Simulation summary

* tetragonal Co₂(AsO₄)Cl in I4₁/amd, No. 141: r²SCAN+U ρ_calc 4.37 g cm⁻³, energy relative to competing phases 87 meV per atom
* cubic CsYF₃ in Pm3̄m, No. 221, no spin: DFT-r2SCAN ρ_calc 4.75 g cm⁻³, cohesion energy 4.73 eV/atom, electronic density of states at the Fermi level N(EF) 0.87 per eV per atom
* monoclinic Sr₂CdUO₆ in P2₁/c, No. 14: r²SCAN+U ρ_calc 6.87 g cm⁻³, energy relative to competing phases 4 meV per atom
* TlAgHgTe2 in Pnma: r²SCAN+rVV10 ρ_calc 8.60 g cm⁻³, energy relative to competing phases 10 meV per atom, cohesion energy 2.46 eV/atom
* Rb2SnI6 in P4/mnc: r²SCAN+rVV10 ρ_calc 4.65 g cm⁻³, energy relative to competing phases -32 meV per atom, cohesion energy 2.55 eV/atom
* orthorhombic PNH₃Cl₃ in Cmc2₁, No. 36, no spin: r²SCAN+D4 ρ_calc 1.84 g cm⁻³
* hexagonal Zr₅Ga₃Si in P6₃/mcm, No. 193: DFT-r2SCAN ρ_calc 6.62 g cm⁻³, energy relative to competing phases 85 meV per atom, cohesion energy 5.30 eV/atom, electronic density of states at the Fermi level N(EF) 0.66 per eV per atom
* monoclinic PbTaF₇ in P2₁/m, No. 11: DFT-r2SCAN ρ_calc 7.12 g cm⁻³, energy relative to competing phases -83 meV per atom, cohesion energy 5.13 eV/atom